Computed values

Task: estimate the isotropic Eliashberg theory in PBEsol result for ZrRuSb [F-43m].
Answer: superconducting T$_c$ within the isotropic approximation to Eliashberg theory 5.8 K

Task: estimate the isotropic Eliashberg theory in PBEsol result for CrB-type niobium monoboride.
Answer: superconducting T$_c$ within the isotropic approximation to Eliashberg theory 0.0 K
In experiments on NbB (Cmcm), the superconducting temperature is 8.25 K (Bf).

Task: estimate the isotropic Eliashberg theory in PBEsol result for CuZr$_4$Si [#97].
Answer: superconducting T$_c$ within the isotropic approximation to Eliashberg theory 2.0 K

Q: What does isotropic Eliashberg theory in PBEsol give for Pt$_3$CaP [#99]?
A: The superconducting T$_c$ within the isotropic approximation to Eliashberg theory is 2.2 K.
In experiments on Pt3CaP (antiperovskite-based tetragonal, P4/nmm), the superconducting temperature is 6.6 K.

Q: What does isotropic Eliashberg theory in PBEsol give for Ir$_2$NaSi$_2$ [#139]?
A: The superconducting T$_c$ within the isotropic approximation to Eliashberg theory is 0.5 K.

Q: What does isotropic Eliashberg theory in PBEsol give for BaRu2P2 [I4/mmm]?
A: The superconducting T$_c$ within the isotropic approximation to Eliashberg theory is 0.0 K.

Q: What does isotropic Eliashberg theory in r2SCAN give for molybdenum tetraboride [#166]?
A: The superconducting T$_c$ within the isotropic approximation to Eliashberg theory is 0.0 K.

Task: estimate the isotropic Eliashberg theory in PBEsol result for Li2HgAl [F-43m].
Answer: superconducting T$_c$ within the isotropic approximation to Eliashberg theory 0.0 K

Task: estimate the isotropic Eliashberg theory in r2SCAN result for CuAl2-type In$_2$Cu.
Answer: superconducting T$_c$ within the isotropic approximation to Eliashberg theory 1.0 K

Task: estimate the isotropic Eliashberg theory in PBEsol result for La$_2$PI [#166].
Answer: superconducting T$_c$ within the isotropic approximation to Eliashberg theory 0.0 K

Task: estimate the isotropic Eliashberg theory in PBEsol result for GaZr$_3$H [#221].
Answer: superconducting T$_c$ within the isotropic approximation to Eliashberg theory 3.1 K

Task: estimate the isotropic Eliashberg theory in PBEsol result for Tc$_2$TiZr$_2$ [#139].
Answer: superconducting T$_c$ within the isotropic approximation to Eliashberg theory 9.1 K

Task: estimate the isotropic Eliashberg theory in PBEsol result for TcTaHf [#63].
Answer: superconducting T$_c$ within the isotropic approximation to Eliashberg theory 0.8 K

Q: What does isotropic Eliashberg theory in PBEsol give for AlPtZr [#189]?
A: The superconducting T$_c$ within the isotropic approximation to Eliashberg theory is 2.4 K.

Q: What does isotropic Eliashberg theory in PBEsol give for SnAg$_3$ [#221]?
A: The superconducting T$_c$ within the isotropic approximation to Eliashberg theory is 0.0 K.
In the lab, SnAg3 (Pmmn) shows a superconducting temperature of 1.36 K.

Task: estimate the isotropic Eliashberg theory in r2SCAN result for Ca2CuH6 [I4/mmm].
Answer: superconducting T$_c$ within the isotropic approximation to Eliashberg theory 13.2 K